Q: What does r2SCAN give for hexagonal RbSc4As2Te3 [P-6m2, no. 187]?
A: The formation energy per atom is -1.5 eV per atom.

Task: estimate the r2SCAN+U result for a neutral vacancy on the Ni sublattice (V_Ni) in monoclinic Li4NiFeSc4O10 [C2/c, no. 15].
Answer: vacancy-induced Δμ_tot 4 μ_B

Q: What does r2SCAN give for CsSrRu3IrAs4 [Pmm2]?
A: The mass density is 7.56 g/cc, the energy above the convex hull of competing phases is 21 meV atom⁻¹, the E_coh is 4.65 eV per atom and the N(E_F) is 0.39 per eV per atom.

Q: What does r2SCAN give for monoclinic PbZr2O6 [Pc, no. 7]?
A: The net spin moment is 0.0 Bohr magnetons per atom.

Task: estimate the r2SCAN result for monoclinic InGaTa4Te4 [P2/m, no. 10].
Answer: mass density 8.42 g/cc, energy above the convex hull of competing phases 44 meV atom⁻¹, E_coh 4.97 eV per atom and N(E_F) 0.32 per eV per atom

Q: What does r2SCAN+rVV10 give for cubic Na3CuTe2 [I4_132, no. 214]?
A: The mass density is 3.64 g/cc, the energy above the convex hull of competing phases is 101 meV atom⁻¹ and the E_coh is 2.84 eV per atom.

Task: estimate the r2SCAN result for K3Ba70(BO3)24P23 [P-3m1] (no spin).
Answer: atomic volume 23 A^3/atom

Task: estimate the r2SCAN+rVV10 result for a rhombohedral BaCN2(10-14) slab [R-3m, no. 166].
Answer: ionization energy 4.5 eV

Task: estimate the r2SCAN+rVV10 result for trigonal BaMg3CrO4(PO4)2 [P-3, no. 147].
Answer: bulk modulus B_0 67 GPa

Q: What does r2SCAN+rVV10 give for β-Sn [I41/amd]?
A: The G is 26 GPa and the elastic modulus is 68 GPa.
When it is measured, the shear modulus is 20.4 GPa (tetragonal, polycrystal) and the Young's modulus is 55 GPa (polycrystal, rolled).

Q: What does vdW-DF-cx give for trigonal Na2BaBi3TcO13 [P-3, no. 147]?
A: The formation energy per atom is -1.5 eV per atom.

Q: What does r2SCAN give for tetragonal Pd4Te [P-42_1c, no. 114]?
A: The G is 27 GPa and the elastic modulus is 77 GPa.

Task: estimate the r2SCAN result for a monoclinic MgHf2Ti3N6(10-1) slab [C2/m, no. 12].
Answer: E_vac − E_F 2.3 eV

Q: What does r2SCAN+U+rVV10 give for rhombohedral LiTiV2F15 [R3c, no. 161]?
A: The mass density is 3.21 g/cc and the energy above the convex hull of competing phases is 38 meV atom⁻¹.

Q: What does r2SCAN+U give for NiGe2F6 [Pa-3]?
A: The bulk modulus B_0 is 14 GPa.

Task: estimate the r2SCAN result for hexagonal ReN [P-6m2, no. 187].
Answer: net spin moment 0.0 Bohr magnetons per atom